Calculations on the (010) surface of CaIrSn2 (Cmcm) (slab: large) with RPBE yield an E_ads of HCOO (RPBE) of -2.76 eV.